Q: What does rev-vdW-DF2 give for an ordered monolayer of the carboxylic acid C19H38O2 (R-COOH → RCOO* + ½ H2, R = octadecyl) on unmodified platinum (111) (molecules packed at 3.75 per nm², 1 to a cell) (remark: this kind of calculation missed its lab check; such tilts were far too large)?
A: The tail-group tilt (from surface normal) is 50 °.

Task: estimate the result of a collision-limit estimate on r2SCAN-D4//PBE0-D3(BJ) for the gas-phase reaction TiCl3(OMe) → TiCl2(OMe) + Cl (remark: not checked against measurements).
Answer: common logarithm of an upper bound on the high-pressure-limit rate constant in s⁻¹ at 200 °C -28.5, common logarithm of an upper bound on the high-pressure-limit rate constant in s⁻¹ at 300 °C -20.5 and common logarithm of an upper bound on the high-pressure-limit rate constant in s⁻¹ at 400 °C -14.8

Q: What does HSE give for a nearest-neighbor Y_Zr–Y_Zr pair in tetragonal ZrSiO4 (zirconium orthosilicate) [I4_1/amd] (charge -1, spin 1/2, about Cs symmetry, nucleus: O with 1 Si at 1.62 Å, 1 Zr at 2.11 Å and 1 Y at 2.39 Å, 2.85 Å from the atom with the most spin, mean of 2 alike)?
A: The isotropic part of the ¹⁷O hyperfine tensor is -2.92 MHz, the ¹⁷O dipolar hyperfine coupling T (A∥ = a_iso + 2T) is -4.20 MHz, the ¹⁷O quadrupole coupling constant is -3.22 MHz, the EFG asymmetry parameter η is 0.10, the N↑ − N↓ in the atom's Voronoi cell is 0.022 electrons and the s contribution to the site's PAW-sphere spin magnetisation is 0.001 electrons.

Q: What does LDA + Kubo-Greenwood on PBEsol geometries give for Ta36Ti54N10 as a non-crystalline solid (melt-quenched, static structure) (remark: the same calculation in r2SCAN missed its lab check on glasses; a learned potential made the glass)?
A: The residual electrical resistivity ρ_res is 141 μΩ-cm.

Task: estimate the RPBE on r2SCAN geometries result for amorphous Ru80P20 with one Ru atom replaced by Si (mean across local environments, one per site) (remark: not checked against measurements; a learned potential made the glass).
Answer: substitutional defect formation energy (bulk Si and bulk Ru reservoirs) -1.07 eV

Q: What does r2SCAN+rVV10 give for the band of the torsion of OH bonded to Si (one mode per cell) at the reacting site after the step O-H* + O-Hf(OH)3* → (O)2Hf(OH)2* + H2O (earlier: HfCl4 binds at O-H and loses Cl as HCl, then H2O replaces the grafted group's Cl with OH, releasing HCl (three times)) on a-SiO2 (4.1 OH/nm²) (A_cell = 1.5 nm²) (remark: one small patch, and a learned potential made the glass; the product may have lower forms)?
A: The proportion of the band due to the named motion is 76 %.

Q: What does r²SCAN give for a Zn atom (bonded to 4 O; 3.17 Å from the defect) at an O vacancy (charge +2; the missing O was bonded to 2 In and 2 Zn; nearest metals Zn at 2.1 Å, In at 2.2 Å, In at 2.3 Å, Zn at 2.4 Å and Zn at 3.2 Å) in amorphous In-Ga-Zn oxide (In:Ga:Zn = 5:1:6) (remark: such values missed their lab check; a learned potential made the glass; the sign means little, as η is near 1)?
A: The electric quadrupole interaction constant C_Q(⁶⁷Zn) is -27.2 MHz and the EFG asymmetry parameter η is 0.96.

Task: estimate the LDA result for wurtzite GaN with Mg on 16.7% of the cation sites and Hf on 16.7% of the cation sites ((0001) film at 0% biaxial strain, one quasi-random Ga32Mg8Hf8N48 cell) (remark: the same calculation in r2SCAN+rVV10 missed its lab check).
Answer: ordinary component of the high-frequency dielectric tensor, E ⊥ c 5.97 and εzz^∞ (z ∥ c) 6.19

Task: estimate the r²SCAN result for a nearest-neighbor Al_Y–F_O pair in cubic yttrium(III) oxide [Ia-3] (charge 0, C1 symmetry, atom: the defect's Al, with 4 O as neighbours).
Answer: on-site force constant along the stiffest axis (all other atoms fixed) 21.3 eV/Å², on-site force constant along the intermediate principal axis (all other atoms fixed) 18.5 eV/Å² and lowest eigenvalue of the single-atom Hessian (all other atoms frozen) 16.0 eV/Å²

Q: What does DD-PBE0 on HSE06 geometries give for the Hg_Si defect in β-trisilicon tetranitride (charge 0, spin 1, about Cs symmetry, nucleus: Si with 4 N at 1.71 to 1.73 Å, 1.73 Å from the atom with the most spin) (remark: the isotropic part lacks core polarization)?
A: The ²⁹Si isotropic hyperfine coupling constant is 13.7 MHz and the ²⁹Si anisotropic HFCC A_aniso (A∥ = A_iso + 2A_aniso) is 0.15 MHz.

Task: estimate the PBEsol on HSE06 geometries result for O on N's site next to Si on B's site in h-BN [P63/mmc] (at the measured lattice, charge +1, spin 1/2, about Cs symmetry, nucleus: B with 2 N at 1.40 to 1.43 Å and 1 O at 1.47 Å, 2.68 Å from the atom with the most spin, mean of 2 alike).
Answer: isotropic ¹¹B hyperfine coupling constant -1.24 MHz, b(¹¹B) (A∥ = a + 2b) 0.77 MHz, boron-11 quadrupole coupling constant (QCC) -3.16 MHz and N↑ − N↓ in the atom's Voronoi cell 0.007 electrons

Task: estimate the r2SCAN on HSE06 geometries result for Si on Zr's site next to a vacancy of O in monoclinic ZrO2 [P21/c] (charge +1, spin 1/2, on the O site with 3 Zr at a mean 2.09 Å, about C1 symmetry) (remark: this charge is never the stable one).
Answer: net spin magnetization summed over all O sites 0.30 electrons, net spin magnetization summed over all Si sites 0.01 electrons and net spin magnetization summed over all Zr sites 0.69 electrons

Q: What does r2SCAN molecular dynamics give for one impact of a neutral 50 eV Ar atom on fluorinated monoclinic HfO2(-111), with 18.3 F per nm², after adding 6.1 HF per nm² (incident normal to the surface, aimed at a point 0.1 Å from the highest Hf atom, on a line 1.11 Å from F 1.6 Å above the top and 1.72 Å from F 1.2 Å above the top, slab at 0 K, depths below the host's highest atom, with negative values above it) (remark: the total energy wasn't well conserved; one trajectory, not a mean)?
A: The Ek(slab) after 0.8 fs is 0.00 eV, the Ek(slab) after 5 fs is 0.00 eV, the Ek(slab) after 9.2 fs is 0.03 eV, the Ek(slab) after 13.6 fs is 1.10 eV, the Ek(slab) after 18.5 fs is 9.37 eV and the Ek(slab) after 25.2 fs is 20.13 eV.

Q: What does LAK on r2SCAN geometries give for a Ga atom (bonded to 4 O at 1.79 to 1.86 Å) in amorphous oxide of Ga and Zn in the atomic ratio 1:1 (pristine, quenched model 6) (remark: such values missed their lab check; a learned potential made the glass)?
A: The gallium-71 quadrupolar coupling C_Q is -11.5 MHz.

Task: estimate the r²SCAN result for N on Se's site at the Se core of the 30° Shockley partial in cubic ZnSe (zinc(II) selenide) [F-43m] (Burgers vector 1/6⟨112⟩, line direction ⟨110⟩, glide plane (111), lowest-energy core found, one defect per 16.0 Å of line).
Answer: nearest-neighbour distance of N in the bulk, charge state -1 1.96 Å and Lowdin charge of N, bulk defect in charge state -1 -1.61 e

Task: estimate the PW6B95-D3(BJ)//ωB97X-D3(BJ) result for the gas-phase reaction Hf(N(CH3)2)3Cp + cyclo[NHSiH2NHSiH2] → Hf(NHSiH2NHSiH2N(CH3)2)(N(CH3)2)2Cp (second reactant: a molecular model of a silazane ring of two Si; surface modeled: silicon nitride) (remark: not checked against measurements; a structure keeps a stray imaginary mode).
Answer: enthalpy of reaction at 298 K -123.2 kJ/mol

Q: What does a mean-field microkinetic model on RPBE//rev-vdW-DF2 (worse than guessing on published processes) give for thermal ALD of Ni on Ni(111) from Ni[CH3C(NCH3)2]2, then (CH3)3CNH2 (doses: 10 Pa for 2 s then 100 Pa for 10 s, with 5 s purges, Me-amd: N,N'-dimethylacetamidinate) (remark: this model missed its lab check; the model has no sink for the precursor's carbon, so any that stays limits growth; no growth of Ni; that may be false, as this functional puts deposition too far uphill)?
A: The net GPC (Ni, 100 °C) is 0.00 atoms/nm², the net GPC (Ni, 200 °C) is 0.00 atoms/nm², the net GPC (Ni, 300 °C) is 0.00 atoms/nm² and the net GPC (Ni, 400 °C) is 0.00 atoms/nm².

Q: What does ωB97M-V/SMD//B3LYP-D4 give for the aqueous cleavage of the Ge-Ge bond of Ge(GeH3)(OH)2-GeH3 (a cluster model of germanium) by HF2⁻ (2 further explicit waters, etchant at 1 mol/L, direct path with no adduct) (remark: this method missed its lab check; the change with temperature is unreliable; ωB97M-V's barriers for Ge and SiGe are far above those from measured etch rates)?
A: The Gibbs free energy of activation ΔG‡ at 80 °C for the greatest climb from the reactants or any previously reached minimum is 134.7 kJ/mol and the base-10 logarithm of the per-bond Eyring rate in s⁻¹ at 80 °C and an etchant concentration of 1 mol L⁻¹ is -7.1.

Task: estimate the r2SCAN on HSE06 geometries result for a nearest-neighbor Zn_Al–Zn_Al pair in wurtzite aluminium nitride (charge -1, spin 1/2, about Cs symmetry, nucleus: N with 2 Al at 1.86 Å and 2 Zn at 2.03 to 2.10 Å, with the most spin).
Answer: e²Qq/h (¹⁴N) 4.67 MHz and N↑ − N↓ in the atom's Voronoi cell 0.507 electrons

Task: estimate the rev-vdW-DF2 result for an ordered monolayer of the alcohol C4H10O (R-OH → RO* + ½ H2, R = butyl) on bare Al(111) (3.63 molecules per nm², 1 per cell) (remark: this kind of calculation missed its lab check; such tilts were far too large).
Answer: tail-group tilt (from surface normal) 57 °

Q: What does r2SCAN-D4//ωB97X-D3(BJ) give for the product adduct in the gas-phase ligand-exchange reaction of Hf(C2H5)Cl3 with Zn(C2H5)2 to give Hf(C2H5)2Cl2 and Zn(C2H5)Cl (calculated as a singlet) (remark: not checked against measurements)?
A: The relative enthalpy ΔH at 298 K (isolated reactants taken as zero) is -35.7 kJ/mol.

Task: estimate the RPBE on rescaled r2SCAN geometries result for a free-standing 1.31 nm thick (0001) film of hexagonal TaSi2 (tantalum disilicide) [P6_222] (6-layer slab at 300 K, current in the [10-10] direction) (remark: not checked against measurements).
Answer: width-normalized ballistic conductance 9.64 G₀/nm, area-specific ballistic conductance G_bal/A 0.564 ×10¹⁵ S/m², bulk-normalized ballistic conductance per area 1.60 and ratio of electrical conductivity to that of the bulk for a common constant relaxation time 1.18

Task: estimate the HSE06 (partly with r2SCAN force constants) + T-matrix and Boltzmann transport result for the Cr_In defect in zinc-blende indium(III) arsenide (defect charge +1, spin moment 2 μB, concentration 1·10²⁰ cm⁻³, neglecting scattering by free electrons and holes) (remark: the same calculation in r2SCAN missed its lab check on dopants that give free carriers; the defect's scattering is probably a little low; leaves out scattering by the defect's spin or reorientation).
Answer: κL reduction at room temperature 38 % and defect-induced thermal resistivity at room temperature 23 m K/kW

Task: estimate the LAK on r2SCAN geometries result for an In atom (bonded to 6 O at 2.12 to 2.36 Å) (the higher in coupling of 2 such) in amorphous In-Ga oxide (In:Ga = 2:1) (defect-free, quenched sample 3) (remark: such values missed their lab check, which had only other elements; a learned potential made the glass).
Answer: ¹¹⁵In quadrupolar coupling constant C_Q 179 MHz

Q: What does r2SCAN+rVV10 give for the removal of one surface atom as MgBr2(g) on hydroxyl-terminated MgO(111) slab with 13.1 bridging OH per nm², modified by substituting Br for 13.1 OH per nm² (A = 0.92 nm² per surface cell) (remark: not checked against measurements; a rebuilt layer, which a real surface needn't reach; an upper bound)?
A: The E_removal (easiest site found, any ligands from the surface) is 2.66 eV.

Task: estimate the transition-state theory with Eckart tunneling on ωB97M-V//ωB97X-D3(BJ) result for the gas-phase addition WOF4 + SiCl(CH3)3 → W(Si(CH3)3(O))ClF4 (remark: not checked against measurements; may be far slower at low pressure).
Answer: log10 per-collision reaction probability (HPL, 100 °C) -17.5, log10 per-collision reaction probability (HPL, 200 °C) -15.0, log10 per-collision reaction probability (HPL, 300 °C) -13.4 and log10 per-collision reaction probability (HPL, 400 °C) -12.3

Q: What does transition-state theory on r2SCAN+rVV10 with PBEsol's prefactor give for one Nb adatom at the triangular-microfaceted B step of the Rh(111) surface (remark: this method missed its lab check on barriers; the adatom is metastable, as it's lower once it enters or rearranges the surface; the slab's magnetism may be an artefact)?
A: The hop frequency per pathway along the bottom of the step at 25 °C is 97000 s⁻¹, the hop frequency per pathway along the bottom of the step at 100 °C is 2.7e+06 s⁻¹, the hop frequency per pathway along the bottom of the step at 250 °C is 1.2e+08 s⁻¹ and the hop frequency per pathway along the bottom of the step at 400 °C is 9.6e+08 s⁻¹.

Task: estimate the r2SCAN+rVV10 with HSE06 band edges result for Ir on Bi's site in rhombohedral Bi2Se3 [R-3m] (in the growth that favours it most, with chemical potentials relative to the elements of -0.17 eV for Ir and -0.29 eV for Bi) (remark: not checked against measurements).
Answer: defect formation energy at the valence band maximum (q = +1) 1.06 eV, defect formation energy at the valence band maximum (q = 0) 1.13 eV and formation energy ΔEf with the Fermi level at the center of the bandgap 1.13 eV

Task: estimate the r2SCAN+rVV10 result for SiH(NMe2)3 adsorbed on bare Ta(110) (coverage 0.81 per nm², reacted: split into SiC6H18N3 (on Ta) and H (on Ta), 1 Si-H bond opened) (remark: this method missed its lab check; other products may be lower).
Answer: E_ads for reactive adsorption from the gas phase (negative if exothermic) -3.79 eV

Task: estimate the r²SCAN result for the W_Ir defect in orthorhombic IrSi (iridium monosilicide) [Pnma] (Δμi ≤ 0 and vacancy E_f ≥ 0 as the only bounds on the rich limits, no limits from other compounds) (remark: not checked against measurements).
Answer: solution energy of W under Ir-rich conditions, relative to bulk W 1.85 eV and solution energy of W under Si-rich conditions, relative to bulk W 0.39 eV

Q: What does CCSD(T)//ωB97X-D3(BJ) give for vapor-phase SiH2Cl2 addition to CrO2Cl2 producing CrO(SiH2ClO)Cl3 (remark: not checked against measurements; part of the path wasn't followed, so the barrier may be higher; its basis overbinds saddles with such heavy atoms, so the barrier is probably too low)?
A: The ΔH‡(298 K) relative to separated reactants on the singlet surface is 133.8 kJ/mol.

Task: estimate the r²SCAN result for Ta at the Σ11 (332)[1-10] symmetric tilt grain boundary in fcc Cu (substituting for Cu 0.7 Å from the boundary plane, one solute atom per 1.20 nm²) (remark: this method missed its lab check).
Answer: segregation energy ΔE_seg from a bulk Cu substitutional site (negative if bound) -0.19 eV